Simulation summary

According to EAM (force field), an orthorhombic Fe2CoNi(110) slab (Pmmm, #47) (4.0 Å film) (remark: doubtful: the cell's symmetry or starting geometry may have kept it from a lower structure) has a surface energy σ of 1.6 J/m².

According to DFT (LDA), an orthorhombic TaW2(001) slab (Fmmm, #69) (13.5 Å film) has a WF of 5.1 eV.

According to DFT (LDA), a 2D form of orthorhombic ordered W0.5Mo0.5O3 (Pmn2_1, #31) (2 layers) has an E_vac − E_CBM of 7.1 eV.

According to DFT-PBE, monoclinic ordered ZrSi1.25Ge0.75 (Cm, #8) (remark: doubtful: it includes the strain energy of another functional's geometry) has a ΔH_mix relative to ZrGe2 (Cmcm) and ZrSi2 (Cmcm) of 13.92 meV per atom.

According to rVV10, Ge2InSbTe5 (P3m1) has a near-Fermi-level density of states (DOS, window half-width ≈ 0.4 eV) of 0.339 states/eV per atom.

According to MACE-MPA-0 (machine-learned potential), an orthorhombic TaMo2(100) slab (Fmmm, #69) (7.9 Å film) has a surface energy σ of 3.4 J/m².

At the DFT (LDA) level, triclinic CoRhAgCu (P1, #1) shows a near-Fermi-level density of states (DOS, window half-width ≈ 0.4 eV) of 1.071 states/eV per atom, a spin polarization near the Fermi level of -35.10 % and a maximum atom-resolved spin moment of 1.646 μB.

At the DFT-PBE level, tetragonal AgPt (P4/mmm, #123) shows a direction-averaged Drude plasma frequency of 6.662 eV, a Drude ħω_p (ab-plane component) of 7.442 eV, an ωp ∥ c of 4.729 eV, a ⟨ρλ⟩ (orientational average) of 8.794 10⁻¹⁶ Ω m², a (ρλ)_ab of 7.029 10⁻¹⁶ Ω m² and a ρλ along the c-axis of 17.68 10⁻¹⁶ Ω m².

According to DFT-PBEsol, a trigonal diniobium carbide(11-20) slab (P-3m1, #164) (6.3 Å film) has a WF of 3.5 eV.

According to DFT-PBE, rhombohedral Cs2HF (R-3m, #166) (remark: doubtful: it includes the strain energy of another functional's geometry) has a ΔEf of -1.4 eV/atom.

According to PET-OMAD-S (machine-learned potential), hexagonal ordered AgAl0.25In0.75 (P-6m2, #187) has a V/N of 19 Å³ per atom.

According to optB88-vdW, Cd6S4TeSe (Cm) has a near-Fermi-level density of states (DOS, window half-width ≈ 0.4 eV) of 0.122 states/eV per atom.

According to DFT-PBEsol, a cubic Sr2HfSiO6(110) slab (Fm-3m, #225) (5.5 Å film) has an ionisation energy of 4.8 eV.

According to revTPSS, C_i^{0} in orthorhombic ZrNbN2 (Pmma, #51) (32-atom cell, from the pure elements) (remark: doubtful: it includes the strain energy of another functional's geometry) has a formation energy E_f of 5.2 eV.

At the DFT (r2SCAN) level, In_Ag (next to 12 Ag) in cubic LiAg7 (Fm-3m, #225) (14.3% In) (remark: doubtful) shows a near-Fermi-level density of states (DOS, window half-width ≈ 0.4 eV) of 0.227 states/eV per atom.

At the DFT (r2SCAN) level, As_Sb^{0} in rhombohedral SrAg4AsSb (R3m, #160) (28-atom cell) shows a near-Fermi-level density of states (DOS, window half-width ≈ 0.4 eV) of 0.111 states/eV per atom.

At the MACE-MPA-0 (machine-learned potential) level, a gallium antimonide(110) slab (13.0 Å film) shows a surface energy σ of 0.4 J/m².

At the DFT (LDA) level, a tetragonal NiZn(110) slab (9.4 Å film) shows a near-Fermi-level density of states (DOS, window half-width ≈ 0.2 eV) of 0.482 states/eV per atom.

According to DFT (r2SCAN), Cd4SeS3 (P-43m) has a V/N of 26 Å³ per atom.

According to PBE+rVV10L, I_i^{0} in rhombohedral Y2GeI2 (R-3m, #166) (35-atom cell) has a theoretical gap between the highest occupied and lowest unoccupied levels of 0.000 eV.

According to SevenNet-l3i5+D3(BJ) (machine-learned potential), the (010) surface of Cd3ZnTe4 (Cm) (9.0 Å film) has a surface energy σ of 0.3 J/m².

At the hybrid DFT (HSE06) level, Se_Ge^{0} (site 3 of 4) in monoclinic ordered Sn0.2Ge0.8Se0.2Te0.8 (Cm, #8) (30-atom cell) shows a theoretical largest spacing between adjacent energy levels near the Fermi level of 0.444 eV and a theoretical gap between the highest occupied and lowest unoccupied levels of 0.000 eV.

According to DFT (LDA), an orthorhombic ordered Mg0.5Zn0.5O(100) slab (Pmn2_1, #31) (9.9 Å film) has an ionisation energy of 6.1 eV.

At the optB88-vdW level, ScTaSe2Te2 (P3m1) shows a near-Fermi-level density of states (DOS, window half-width ≈ 0.4 eV) of 0.553 states/eV per atom.